Simulation summary

HSE06+D3 gives HfOI2 (No. 160) an a of 3.682 angstrom, a unit-cell edge length c of 24.51 angstrom, a ρ_calc of 7.760 g/cc, a mean nearest-neighbour distance of 2.602 angstrom, a shortest center-to-vertex distance in the O coordination polyhedron of 2.126 angstrom and a maximum first-shell bond length around oxygen of 2.126 angstrom. In experiments on Hf2S (P63/mmc), a = 3.374, c = 11.788 Å (hexagonal) and the density is 11 g/cm³ (x-ray). r2SCAN predicts that Hf2S (No. 194) has an a of 3.382 angstrom, a unit-cell edge length c of 11.74 angstrom, a ρ_calc of 11.11 g/cc and a mean nearest-neighbour distance of 2.627 angstrom.